Computed values

- Sc3Ru2Ir, (10-10)-oriented slab, t_film ≈ 8 Å, surface ∥ parent {211}_cubic, outermost Ir → Pt: PBEsol average nearest-neighbor distance 2.641 Å, vertical height h between the lowest and highest atoms 6.444 Å, nearest-neighbour distance from a substitution site to the rest of the slab 2.585 Å
- Pt5In (Cmmm), (010) surface, 11.9 Å film: r2SCAN average nearest-neighbor distance 2.768 Å, height difference between the highest and lowest nuclei in the film 9.876 Å, closest atom–atom distance 2.759 Å
- orthorhombic CdSiN2 (#33), (010) surface, 16.7 Å thick: HSE06 average nearest-neighbor distance 1.847 Å, height difference between the highest and lowest nuclei in the film 15.70 Å, closest atom–atom distance 1.648 Å
- tetragonal MgLa2SiO6 (#87), (100) surface, 5.4 Å thick: HSE06 average nearest-neighbor distance 1.886 Å, height difference between the highest and lowest nuclei in the film 4.662 Å, closest atom–atom distance 1.673 Å
- hexagonal Ca2YGa6 (#191), (10-10) surface, 6.3 Å thick: PBEsol (remark: doubtful) average nearest-neighbor distance 2.731 Å, height difference between the highest and lowest nuclei in the film 4.504 Å, closest atom–atom distance 2.506 Å
- orthorhombic V3Cu (#65), (010) surface, 5.8 Å thick: r2SCAN average nearest-neighbor distance 2.455 Å, height difference between the highest and lowest nuclei in the film 3.953 Å, closest atom–atom distance 2.420 Å
- ZrPbO4 (I41/a), (110) surface, 3.7 Å film: HSE06 average nearest-neighbor distance 2.008 Å, height difference between the highest and lowest nuclei in the film 2.323 Å, closest atom–atom distance 1.912 Å
- rhombohedral SnGe8C (#160), (11-20) surface, 7.9 Å thick: r2SCAN average nearest-neighbor distance 2.326 Å, height difference between the highest and lowest nuclei in the film 7.530 Å, closest atom–atom distance 1.887 Å
- hexagonal AuBi (#194), (10-10) surface, 11.9 Å thick: r2SCAN average nearest-neighbor distance 2.852 Å, height difference between the highest and lowest nuclei in the film 10.29 Å, closest atom–atom distance 2.784 Å
- hexagonal Ti6PtTe2 (#189), (10-10) surface, 18.7 Å thick: r2SCAN average nearest-neighbor distance 2.673 Å, height difference between the highest and lowest nuclei in the film 16.96 Å, closest atom–atom distance 2.453 Å
- tetragonal ScNi2Al2 (#129), (100) surface, 5.7 Å thick: r2SCAN average nearest-neighbor distance 2.404 Å, height difference between the highest and lowest nuclei in the film 4.051 Å, closest atom–atom distance 2.263 Å
- monoclinic In2BiO5 (#15), (100) surface, 10.3 Å thick: r2SCAN average nearest-neighbor distance 2.104 Å, height difference between the highest and lowest nuclei in the film 9.002 Å, closest atom–atom distance 2.034 Å
- C54 RuAl2, (001) surface, 4.4 Å thick: r2SCAN average nearest-neighbor distance 2.548 Å, height difference between the highest and lowest nuclei in the film 2.276 Å, closest atom–atom distance 2.548 Å
- Mg2Pd2Ga3 (C2/m), (001) surface, 12.4 Å film: r2SCAN average nearest-neighbor distance 2.563 Å, height difference between the highest and lowest nuclei in the film 11.32 Å, closest atom–atom distance 2.490 Å
- FeRh4 (I4/mmm), (001) surface, 9.2 Å film: r2SCAN (remark: not the ground state; doubtful) average nearest-neighbor distance 2.640 Å, height difference between the highest and lowest nuclei in the film 7.298 Å, closest atom–atom distance 2.630 Å
- SmRh2Ge2 (I4/mmm), (100) surface, 4.1 Å film: PBEsol average nearest-neighbor distance 2.505 Å, height difference between the highest and lowest nuclei in the film 2.496 Å, closest atom–atom distance 2.387 Å
- InBiS2, (100)-oriented slab, approximately 12 Å thick, indexed in the ordered unit cell, with Se on the outermost S sites: PBEsol average nearest-neighbor distance 2.620 Å, vertical height h between the lowest and highest atoms 11.30 Å, nearest-neighbour distance from a substitution site to the rest of the slab 2.649 Å
- trigonal Ti6Ta2Mo (#147), (11-20) surface, 11.8 Å thick: r2SCAN average nearest-neighbor distance 2.674 Å, height difference between the highest and lowest nuclei in the film 10.20 Å, closest atom–atom distance 2.573 Å
- monoclinic Au3Sn4 (#12), (100) surface, 3.8 Å thick: PBEsol average nearest-neighbor distance 2.715 Å, height difference between the highest and lowest nuclei in the film 3.206 Å, closest atom–atom distance 2.680 Å
- hexagonal BaPdO3 (#186), (11-20) surface, 11.3 Å thick: HSE06 average nearest-neighbor distance 2.119 Å, height difference between the highest and lowest nuclei in the film 10.71 Å, closest atom–atom distance 1.954 Å
- orthorhombic Sn2OFBr (#67), (110) surface, 7.7 Å thick: HSE06 average nearest-neighbor distance 2.280 Å, height difference between the highest and lowest nuclei in the film 5.930 Å, closest atom–atom distance 2.045 Å
- cubic ScHfCuGa (#216), (110) surface, 9.2 Å thick: r2SCAN average nearest-neighbor distance 2.726 Å, height difference between the highest and lowest nuclei in the film 7.375 Å, closest atom–atom distance 2.600 Å
- PtPdSi4 (R-3m), (11-20) surface, 4.1 Å film: r2SCAN average nearest-neighbor distance 2.425 Å, height difference between the highest and lowest nuclei in the film 2.309 Å, closest atom–atom distance 2.420 Å
- trigonal Li2PtBr6 (#162), 2D slab, 1-layer slab: HSE06+D3 average nearest-neighbor distance 2.522 Å, vertical height h between the lowest and highest atoms 2.882 Å, unit-cell edge length a 6.551 Å
- tetragonal GaAl4N2P3 (#119), (100) surface, 3.6 Å thick: r2SCAN average nearest-neighbor distance 2.007 Å, height difference between the highest and lowest nuclei in the film 7.356 Å, closest atom–atom distance 1.805 Å
- tetragonal Ta3Te2 (#139), 2D slab, 2-layer: r²SCAN+D3(BJ) average nearest-neighbor distance 2.877 Å, vertical height h between the lowest and highest atoms 15.21 Å, mean spacing of neighbouring layers 9.185 Å
- RbAgO2 (C2/c), (100) surface, 16.3 Å film: HSE06 average nearest-neighbor distance 2.195 Å, height difference between the highest and lowest nuclei in the film 15.40 Å, closest atom–atom distance 1.975 Å
- tetragonal Ga3Al2N2P3 (#119), (100) surface, 5.4 Å thick: r2SCAN average nearest-neighbor distance 2.071 Å, height difference between the highest and lowest nuclei in the film 4.295 Å, closest atom–atom distance 1.878 Å
- tetragonal Be2Zn3SSe4 (#119), (100) surface, 5.7 Å thick: HSE06 average nearest-neighbor distance 2.275 Å, height difference between the highest and lowest nuclei in the film 4.292 Å, closest atom–atom distance 2.052 Å
- orthorhombic Cr5Fe3 (#65), (010) surface, 7.9 Å thick: r2SCAN (remark: doubtful) average nearest-neighbor distance 2.434 Å, height difference between the highest and lowest nuclei in the film 6.574 Å, closest atom–atom distance 2.344 Å
- MoCo3Al2 (P4/mmm), (110) surface, 7.7 Å film: PBEsol average nearest-neighbor distance 2.424 Å, height difference between the highest and lowest nuclei in the film 6.179 Å, closest atom–atom distance 2.381 Å
- orthorhombic Mg2ScSn3 (#65), (010) surface, 21.4 Å thick: r2SCAN average nearest-neighbor distance 3.089 Å, height difference between the highest and lowest nuclei in the film 19.03 Å, closest atom–atom distance 3.089 Å